Simulation summary

| Crystal | Space group | Functional | Lattice parameter along the a axis [angstrom] | c-axis lattice parameter [angstrom] | Volumetric mass density [g cm⁻³] | Mean NN distance [angstrom] |
|---|---|---|---|---|---|---|
| In2TeSe | P4mm | PBEsol | 4.207 | 6.154 | 6.649 | 2.882 |